crystal; space group; system; functional; remark; result
zinc-blende GeSi; -; substitutional Sb impurity at the Si site; r2SCAN with HSE06 band edges; "a further charge may be stable; this method missed its lab check"; "highest stable charge 1 e; lowest stable charge 0.00 e"
rutile MgF₂; P4₂/mnm; substitutional S impurity at the F site; r2SCAN with HSE06 band edges; "the carriers may be the host's own; a charge may not be stable; a further charge may be stable; this method missed its lab check"; highest stable charge 4 e
alpha-quartz SiO2; P3221; interstitial Pd; r2SCAN with HSE06 band edges; a lower state may be missing; "highest stable charge 2 e; lowest stable charge -2 e"
2H-MoS2; P63/mmc; As on Mo's site; DD-RSH-CAM; this method missed its lab check; highest stable charge 0.00 e
zinc-blende InAs; -; Au interstitial; HSE06 hybrid DFT; "a lower state may be missing; this method missed its lab check"; "highest stable charge 1 e; lowest stable charge 0.00 e"
zinc-blende GaP; F-43m; Cr interstitial; r2SCAN with HSE06 band edges; "a lower state may be missing; a charge may not be stable"; "highest stable charge 2 e; lowest stable charge -1 e"
rhombohedral Sb₂Te₃; -; substitutional Fe impurity at the Sb site; DD-RSH-CAM; "a further charge may be stable; this method missed its lab check"; "highest stable charge 0.00 e; lowest stable charge -1 e"
ZnInGaO₄; R3m; substitutional Co impurity at the Zn site; r2SCAN with HSE06 band edges; this method missed its lab check; "highest stable charge 2 e; lowest stable charge 0.00 e"
cristobalite-like GeSe₂; I-42d; substitutional Zr impurity at the Ge site; DD-RSH-CAM; "a charge may not be stable; a further charge may be stable"; highest stable charge 2 e
Zn₄SeS₃; P-43m; substitutional Sb impurity at the Se site, ordered alloy; DD-RSH-CAM; "a further charge may be stable; this method missed its lab check"; "highest stable charge 5 e; lowest stable charge -1 e"
c-BAs; -; substitutional Ge impurity at the B site; HSE06 hybrid DFT; "a further charge may be stable; this method missed its lab check"; "highest stable charge 1 e; lowest stable charge 0.00 e"
tetragonal BaTiO₃; P4mm; substitutional Fe impurity at the Ti site; r2SCAN with HSE06 band edges; "the perfect host is probably unstable at 0 K; a further charge may be stable; this method missed its lab check"; "highest stable charge 1 e; lowest stable charge -2 e"